DFT (r2SCAN) run on Co3Ni4Rh2 (C2/m) finished: DOS at the Fermi level = 0.83 per eV per atom